| Formula | Space group | Method | Plasma frequency [eV] | Rms Fermi velocity [×10⁵ m/s] | Resistivity times mean free path [×10⁻¹⁶ Ω m²] | Lowest plasma frequency [eV] | Highest plasma frequency [eV] | Resistivity times mean free path along best axis [×10⁻¹⁶ Ω m²] |
|---|---|---|---|---|---|---|---|---|
| tetragonal Rh₄RuTi₅ | P4/mmm, no. 123 | r2SCAN | 4.93 | 3.76 | 7.93 | 3.51 | 5.51 | 6.29 |